Computed values

At the PBE0-D3(BJ)//ωB97X-D3(BJ) level, gaseous V(NEtMe)4⁻ (triplet, anion of: tetrakis(ethylmethylamido)vanadium) (remark: the singlet is spin-contaminated, so the true gap is probably about twice this) shows a S–T gap E_singlet − E_triplet (without ZPVE) of 0.42 eV.

At the r²SCAN+rVV10 level, the reaction Si-N + H2O → Si-OH + H-N of one molecule with one Si-N bond in amorphous silicon nitride with 20 at.% incorporated H (SiN:H, simulated as Si44N62H26) (at one 1.74 Å bond picked for a low transition state, with the attacked Si bonded to 4 N, and the leaving N to 1 H and 2 Si at angles of 115° and 124° to the bond, at the transition state) (remark: the glass is a bond-switching model; the attacked bond doesn't fully break) shows a ν_imag (rest of the glass frozen) of 502 cm⁻¹, an interatomic distance from the attacked Si center to the leaving-group N of 1.88 Å, an interatomic distance from the attacked Si center to the O of the reacting molecule of 1.86 Å, a r(O_mol···H_transferred) of 1.07 Å and an internuclear distance r from the migrating H to the leaving-group N of 1.49 Å.

At the r²SCAN+rVV10 level, (cyclopentadienyl)tris(dimethylamido)zirconium adsorbed on a full inhibitor layer of aniline (bound by aniline → C6H6N* + ½ H2; 2.0 per nm²) on W(110) (clean surface) (1.48 nm² of surface per supercell) (remark: its electronic state is in doubt) shows a closest H···W contact, H of the molecule to W of the surface of 2.95 Å, an elevation of the precursor's Zr above the highest non-hydrogen atom of the undisturbed layer of 3.3 Å and a q_Bader of the adsorbed molecule of -0.05 e.

At the rev-vdW-DF2//r²SCAN+rVV10 level, BMe3 adsorbed on hydroxylated anatase TiO2(001), with 4.7 terminal OH per nm² (molecular adsorbate, areal density 0.78 nm⁻²) (remark: not checked against measurements; the real surface's reconstruction is left out) shows an adsorption energy, defined as E(adsorbate/surface) − E(surface) − E(free adsorbate) of -0.42 eV.

According to RPBE//rev-vdW-DF2, the reaction Ru(EtCp)2(g) + 1/3 Si3H8(g) → RuSi(s) + 2 cyclo[C(CHCH3)CHCHCHCH](g) + 7/3 H2(g) (remark: this method missed its lab check, putting depositions too far uphill) has a ΔE_elec of reaction of 0.79 eV, a Gibbs reaction energy at 200 °C, all gases at 1 bar each of -1.63 eV, a Gibbs reaction energy at 300 °C, all gases at 1 bar each of -2.06 eV and a Gibbs reaction energy at 400 °C, all gases at 1 bar each of -2.49 eV.

At the rev-vdW-DF2 level, the TiSi(210) surface reaction SiBr3CH3* → SiBr2CH3* + Br* (Si-terminated slab, cell edges b < c < a) (remark: not checked against measurements) shows a reaction energy E_rxn, non-interacting separate adsorbates of -1.66 eV.

According to rev-vdW-DF2//r²SCAN+rVV10, the reaction Hf(hfac)3* + F* → Hf vacancy + HfF(hfac)3(g) at a top Hf atom (originally bonded to 6 F) on HfF4(100) (1.52 nm² cell) (remark: not checked against measurements; a state may be metastable; crowded by its periodic images) has an etch product desorption energy of 1.89 eV.

At the optB88-vdW//rev-vdW-DF2 level, PH3 adsorbed on the Al/Co-terminated CoAl(110) surface (remark: the same calculation in rev-vdW-DF2 missed its lab check on binding energies) shows an adsorption Gibbs free energy ΔG_ads(T, p) at T = 200 °C and p = 10 Pa, harmonic approximation of -0.44 eV, an adsorption Gibbs free energy ΔG_ads(T, p) at T = 300 °C and p = 10 Pa, harmonic approximation of -0.22 eV and an adsorption Gibbs free energy ΔG_ads(T, p) at T = 400 °C and p = 10 Pa, harmonic approximation of 0.01 eV.

According to r²SCAN on r²SCAN+rVV10 geometries, one CO molecule in methyl-terminated OSG (SiCOH) with Me/Si ≈ 0.67 (Si27C18O45H54 cell) (most favorable site in one cell, center to nearest glass atom 2.99 Å before insertion, shortest contact after insertion 2.83 Å for C–H) (remark: not checked against measurements; the glass is a bond-switching model) has a gas insertion energy E_ins (w.r.t. the free gas, negative for binding) of -0.10 eV.

At the DFT-LDA level, monoclinic (P21/c) ZrO2 with Sn on 12.5% of the cation sites (stress-free, one quasi-random Zr28Sn4O64 cell) (remark: not checked against measurements) shows a shortest lattice parameter of the pseudocubic cell of 5.083 Å, an intermediate-length cell edge in the pseudocubic setting of 5.169 Å and a longest pseudocubic lattice constant of 5.252 Å.

At the RPBE//r²SCAN+rVV10 level, the etch step (*Ge)2(*GeCl)GeCl + HF(g) → (*Ge)2(*GeCl)GeF + HCl(g) (HF replacing Cl) on chlorine-passivated Ge(100)-2×1 surface with one chlorine atom on each dimer atom (simulation box with 1.28 nm² in-plane area) (remark: r2SCAN+rVV10 missed its lab check on barriers) shows a reaction barrier measured from the adsorbed initial state of 1.03 eV, a relative TS energy (separated reactants = 0) of 1.26 eV, a reverse barrier from the adsorbed products of 0.49 eV and an effective activation energy E_a,eff (largest rise from any state to any subsequent state, desorption included) of 1.26 eV.

According to RPBE//rev-vdW-DF2, a (10-11)-oriented WAl5 surface [P6_322] (outer planes as cut: Al/W/Al/W at depths of 0.0/0.3/0.6/0.9 Å) (remark: not checked against measurements) has a surface energy γ (at mid-range chemical potentials) of 2.24 J/m^2.

At the rev-vdW-DF2//r²SCAN+rVV10 level, O adsorbed on clean cubic TaN(100), coverage 2.6 nm⁻² (periodic surface cell, 0.77 nm² in area) (remark: a rebuilt layer, which a real surface needn't reach; r2SCAN+rVV10's magnetism here may be an artefact; the starting surface has a lower form) shows a work function of 5.06 eV and a Φ(modified) − Φ(unmodified) of 1.55 eV.

According to r²SCAN+rVV10 on rescaled r²SCAN geometries, N trapped at a vacancy of Ru in RuAl [Pm-3m] (N next to 2 Al and 3 Ru, including the vacancy's formation, N taken from N2 gas, removed Ru referred to the pure element) (remark: not checked against measurements) has a solution energy without ZPE correction of 1.89 eV and an energy of solution corrected for zero-point vibrations using r2SCAN frequencies of 1.93 eV.

At the TASK level, CaPd2P2 [I4/mmm] (remark: not checked against measurements) shows a Fermi surface area (both spin channels included) of 23.0 Å⁻², an average carrier speed at the Fermi level of 7.43 ×10⁵ m/s and an electronic density of states at the Fermi energy, N(E_F) of 0.326 states/(eV atom).

At the optB88-vdW//rev-vdW-DF2 level, the CH adsorbate on the silicon-terminated (111) face of CoSi2 already covered by 13.5 additional silicon atoms per square nanometer (slab area 1.12 × 10⁻¹⁴ cm² per cell) (remark: the same calculation in rev-vdW-DF2 missed its lab check on clean surfaces) shows a formation energy (reference species: CH4(g), H2(g)) of 0.86 eV and a ΔE_ads relative to the clean surface (positive = weaker adsorption) of -1.09 eV.